First-principles data

* YSc$_{2}$O$_{4}$ (#6): DFT (r2SCAN) largest atomic moment 0.21 μB, magnetisation 0.02 T, size of the spin polarisation at Fermi level 13 %